DFT results

Within DFT (r2SCAN), KNaTiO3 [C2/c] is found to have a crystal density of 3.07 g/cm^3, a decomposition energy (negative if stable) of -18 meV per atom and a cohesive energy of 5.20 eV per atom.
Within DFT (r2SCAN), Y8Sb7 [Fm-3m] is found to have a crystal density of 5.55 g/cm^3, a decomposition energy (negative if stable) of 69 meV per atom, a cohesive energy of 4.63 eV per atom and a Fermi-level density of states of 0.33 per eV per atom.
Within r2SCAN+rVV10, Ba$_2$Ru$_2$HgAs$_2$ [P2$_1$/m] is found to have a crystal density of 7.52 g/cm^3, a decomposition energy (negative if stable) of 78 meV per atom, a cohesive energy of 4.26 eV per atom and a Fermi-level density of states of 0.53 per eV per atom.
Ti$_2$InN MAX phase was studied in r2SCAN+rVV10, where its crystal density equals 6.58 g/cm^3, its decomposition energy (negative if stable) equals -54 meV per atom, its cohesive energy equals 5.58 eV per atom and its Fermi-level density of states equals 0.53 per eV per atom. Experimentally, it has a density of 6.54 g/cm³ (hexagonal, X-ray density).
Within r2SCAN+rVV10, Cs$_2$PdBr$_4$ [I4/mmm] is found to have a crystal density of 4.03 g/cm^3, a decomposition energy (negative if stable) of 23 meV per atom and a cohesive energy of 3.07 eV per atom.
Ni$_6$InTe$_2$ [Cmcm] was studied in r2SCAN+rVV10, where its crystal density equals 8.92 g/cm^3, its cohesive energy equals 4.24 eV per atom and its Fermi-level density of states equals 0.556 per eV per atom.
KBiO$_2$ [C2/c] was studied in r2SCAN+rVV10, where its crystal density equals 6.31 g/cm^3, its decomposition energy (negative if stable) equals -46 meV per atom and its cohesive energy equals 3.84 eV per atom.
Within r2SCAN+rVV10, Zr$_2$N$_2$Se [P6$_3$/mmc] is found to have a crystal density of 6.32 g/cm^3, a decomposition energy (negative if stable) of -162 meV per atom and a cohesive energy of 6.80 eV per atom.
CsRu$_2$As$_2$ [I4/mmm] was studied in r2SCAN+rVV10, where its crystal density equals 6.78 g/cm^3, its cohesive energy equals 4.54 eV per atom and its Fermi-level density of states equals 0.534 per eV per atom.
Within DFT (r2SCAN), Ra$_3$ZrO$_5$ [P4/mmm] is found to have a crystal density of 8.13 g/cm^3, a decomposition energy (negative if stable) of 7 meV per atom and a cohesive energy of 5.79 eV per atom.
Na2BaCe2As4 [R-3m] was studied in r2SCAN+rVV10, where its crystal density equals 5.08 g/cm^3, its decomposition energy (negative if stable) equals 47 meV per atom and its cohesive energy equals 4.02 eV per atom.
Within rev-vdW-DF2, TlBaOBr [P21/m] is found to have a crystal density of 6.88 g/cm^3.
Within r2SCAN+rVV10, TlAsS$_3$ [Immm] is found to have a crystal density of 4.92 g/cm^3, a decomposition energy (negative if stable) of 72 meV per atom and a cohesive energy of 3.12 eV per atom.
Within r2SCAN+rVV10, Yb3PtN [Pm-3m] is found to have a crystal density of 12.26 g/cm^3, a decomposition energy (negative if stable) of 129 meV per atom, a cohesive energy of 4.66 eV per atom and a Fermi-level density of states of 1.90 per eV per atom.
Within r2SCAN+rVV10, KNdTe$_2$ [R$\bar{3}$m] is found to have a crystal density of 4.92 g/cm^3 and a decomposition energy (negative if stable) of -135 meV per atom.
MnFeCo$_4$Ge$_2$ [R$\bar{3}$m] was studied in DFT (r2SCAN), where its crystal density equals 8.86 g/cm^3, its decomposition energy (negative if stable) equals -11 meV per atom, its cohesive energy equals 4.56 eV per atom and its Fermi-level density of states equals 0.18 per eV per atom.